First-principles data

1. carbon (space group Fd-3m), Al–vacancy pair, charge -2, spin 1/2, about C2h symmetry, nucleus: C with 4 C at 1.54 to 1.55 Å, 2.47 Å from the atom with the most spin, mean of 4 alike: HSE06 principal ¹³C hyperfine value (smallest in size) 6.47 MHz, principal ¹³C hyperfine value (middle in size) 6.55 MHz, principal ¹³C hyperfine value (largest in size) 11.1 MHz, core-polarization part of the isotropic ¹³C hyperfine coupling -1.48 MHz